DFT results

Compound	Case	Method	Remark	Result
substrate-free HfO$_{2}$ film 6 cation layers thick, cut parallel to the (001) plane of the non-polar Pbcn crystal	indexed on a 4.9 × 5.7 × 5.2 Å cell, with 1 H2O taken up on each face per 28 Å² cell	r²SCAN+rVV10	not checked against measurements	mean bond length of OH bound to 2 cations (at the surface) 2.11 Å; mean Bader charge of OH bound to 2 cations (at the surface) -0.68 e
a free-standing (011) film of 8 cation layers cut from polar orthorhombic (Pca21) Hf0.5Zr0.5O2	polar axis c, Hf and Zr in alternate planes, with 1 H2O taken up on each face per 37 Å² cell	r²SCAN+rVV10	not checked against measurements; it may have no barrier to the lower form; only metastable	mean bond length of OH bound to 2 cations (at the polarization's negative face) 2.21 Å; mean Bader charge of OH bound to 2 cations (at the polarization's negative face) -0.71 e